Calculated properties

r2SCAN + T-matrix and Boltzmann transport run on beta-Ga2O3, K substitutional on Ga, defect of charge -2 on the octahedral gallium site, ignoring scattering by free electrons and holes, mean over crystal directions (remark: this method missed its lab check on dopants that give free carriers; the defect's scattering is probably a little low) finished: κL at 300 K with 1 × 10¹⁷ defects/cm³ = 18.7 W m-1 K-1, phononic thermal conductivity at 300 K with 1 × 10¹⁸ defects per cubic centimeter = 18.7 W m-1 K-1, lattice heat conductivity for 1 × 10¹⁹ defects per cubic centimeter at 300 K = 18.0 W m-1 K-1, lattice thermal conductivity at 300 K for a defect concentration of 1 × 10²⁰ cm⁻³ = 14.4 W m-1 K-1, lattice thermal conductivity at 300 K for a defect concentration of 1 × 10²¹ cm⁻³ = 7.43 W m-1 K-1
HSE06 (partly with r2SCAN force constants) + T-matrix and Boltzmann transport run on ZnInGaO4 (R3m), Zr substitutional on Ga, modeled as ordered, q = +1 defects at 1E20/cm³, no phonon scattering by electrons or holes (remark: the same calculation in r2SCAN missed its lab check on dopants that give free carriers; the defect's scattering is probably a little low; the real, disordered material conducts heat much less well) finished: lattice contribution to the thermal conductivity in the c direction at 300 K = 17.2 W m-1 K-1
r2SCAN + T-matrix and Boltzmann transport run on AlN, Ru in an interstitial position, q = +2, without phonon-carrier scattering, orientational average (remark: this method missed its lab check on dopants that give free carriers; the defect's scattering is probably a little low) finished: κL at 300 K with 1 × 10¹⁷ defects/cm³ = 343 W m-1 K-1, phononic thermal conductivity at 300 K with 1 × 10¹⁸ defects per cubic centimeter = 333 W m-1 K-1, lattice heat conductivity for 1 × 10¹⁹ defects per cubic centimeter at 300 K = 266 W m-1 K-1, lattice thermal conductivity at 300 K for a defect concentration of 1 × 10²⁰ cm⁻³ = 117 W m-1 K-1, lattice thermal conductivity at 300 K for a defect concentration of 1 × 10²¹ cm⁻³ = 33.9 W m-1 K-1
PBEsol (partly with r2SCAN force constants) + T-matrix and Boltzmann transport run on alpha-Al2O3 (R-3c), Fe in an interstitial position, orientation-averaged, defect charge +1, spin moment 3 μB, concentration 1·10²⁰ cm⁻³, neglecting scattering by free electrons and holes (remark: the same calculation in r2SCAN missed its lab check on dopants that give free carriers; the defect's scattering is probably a little low; leaves out scattering by the defect's spin or reorientation; sensitive to a small gap between the defect's levels) finished: LTC at 300 K with the defect modelled as massless and altering only the interatomic force constants = 27.3 W m-1 K-1
PBEsol (partly with r2SCAN force constants) + T-matrix and Boltzmann transport run on β-Si3N4, Rh substitutional on Si, q = +1, without phonon-carrier scattering, orientational average (remark: the same calculation in r2SCAN missed its lab check on dopants that give free carriers; the defect's scattering is probably a little low; may not be converged in the phonon mesh; this method makes the pure crystal's conductivity far too high) finished: κL at 300 K with 1 × 10¹⁷ defects/cm³ = 162 W m-1 K-1, phononic thermal conductivity at 300 K with 1 × 10¹⁸ defects per cubic centimeter = 154 W m-1 K-1, lattice heat conductivity for 1 × 10¹⁹ defects per cubic centimeter at 300 K = 116 W m-1 K-1, lattice thermal conductivity at 300 K for a defect concentration of 1 × 10²⁰ cm⁻³ = 52.2 W m-1 K-1
r2SCAN + T-matrix and Boltzmann transport run on rutile SnO2 (P42/mnm), Be on Sn's site, charge -2, Be relaxed off the site, no free-carrier scattering, averaged over directions (remark: this method missed its lab check on dopants that give free carriers; the defect's scattering is probably a little low) finished: κL at 300 K with 1 × 10¹⁷ defects/cm³ = 47.1 W m-1 K-1, phononic thermal conductivity at 300 K with 1 × 10¹⁸ defects per cubic centimeter = 46.7 W m-1 K-1, lattice heat conductivity for 1 × 10¹⁹ defects per cubic centimeter at 300 K = 43.1 W m-1 K-1, lattice thermal conductivity at 300 K for a defect concentration of 1 × 10²⁰ cm⁻³ = 27.8 W m-1 K-1, lattice thermal conductivity at 300 K for a defect concentration of 1 × 10²¹ cm⁻³ = 11.0 W m-1 K-1
PBEsol (partly with r2SCAN force constants) + T-matrix and Boltzmann transport run on GaN, Fe in an interstitial position, orientation-averaged, defect charge +1, spin moment 3 μB, concentration 1·10²⁰ cm⁻³, neglecting scattering by free electrons and holes (remark: the same calculation in r2SCAN missed its lab check on dopants that give free carriers; the defect's scattering is probably a little low; leaves out scattering by the defect's spin or reorientation) finished: LTC at 300 K with the defect modelled as massless and altering only the interatomic force constants = 87.1 W m-1 K-1
PBEsol (partly with r2SCAN force constants) + T-matrix and Boltzmann transport run on zinc-blende BP, N in an interstitial position, q = -1, no scattering by free electrons or holes (remark: the same calculation in r2SCAN missed its lab check on dopants that give free carriers; may not be converged in the phonon mesh; from a small supercell, whose images affect the defect strongly; rough, as an atom is too loosely held to be harmonic) finished: κL at 300 K with 1 × 10¹⁷ defects/cm³ = 495 W m-1 K-1, phononic thermal conductivity at 300 K with 1 × 10¹⁸ defects per cubic centimeter = 487 W m-1 K-1, lattice heat conductivity for 1 × 10¹⁹ defects per cubic centimeter at 300 K = 430 W m-1 K-1, lattice thermal conductivity at 300 K for a defect concentration of 1 × 10²⁰ cm⁻³ = 261 W m-1 K-1, lattice thermal conductivity at 300 K for a defect concentration of 1 × 10²¹ cm⁻³ = 97.0 W m-1 K-1